Simulation summary

aurihydrargyrumite (Au6Hg5); r2SCAN meta-GGA; density: 16.19 g/cm^3; signed distance to the hull of all other phases (positive above): 14 meV per atom; cohesive energy per atom: 2.06 eV/atom; D(EF): 0.23 per eV per atom; vs expt.: density = 16.67 g/cm³ (hexagonal, X-ray density)
monoclinic Ag2TeO3 in P21/c; r2SCAN meta-GGA; density: 7.09 g/cm^3; signed distance to the hull of all other phases (positive above): 32 meV per atom; cohesive energy per atom: 3.39 eV/atom